{"compound": "orthorhombic Ga3Rh", "space_group": "Cmcm", "system": "(112) slab", "method": "DFT (r2SCAN)", "surface formation energy [J m⁻²]": 1.10}
{"compound": "rhombohedral BCoO3", "space_group": "R-3c", "system": "(20-25) slab, NSP calculation", "method": "DFT (r2SCAN)", "remark": "may be polar", "surface formation energy [J m⁻²]": 1.81}
{"compound": "Sc2Ni2SnTe", "space_group": "P-4m2", "system": "(001) surface, no spin", "method": "r2SCAN+rVV10", "remark": "may be polar", "surface formation energy [J m⁻²]": 1.61}
{"compound": "cubic HfO8Pt6", "space_group": "Fm-3m", "system": "(211) slab", "method": "DFT (r2SCAN)", "surface formation energy [J m⁻²]": 1.36}